Calculated properties

- pristine Mo(110), surface Mo atom (bonded to H and 10 Mo, and to C and Ru of the adsorbate; 0.1 Å above the adsorbate-free surface's top heavy atom) beside intact adsorbed (2,4-dimethylpentadienyl)(ethylcyclopentadienyl)ruthenium, at a coverage of 0.89/nm²: PBEsol ΔSCF on r2SCAN+rVV10 geometries (remark: its lab check passed, but had no case like this; partly dissociated, with a bond stretched by over 18%) core-level Mo 3d5/2 binding energy (from the Fermi level, calibrated to one measured line) 227.74 eV, core-level Mo 3d5/2 binding-energy shift (relative to the substrate's own line) -0.16 eV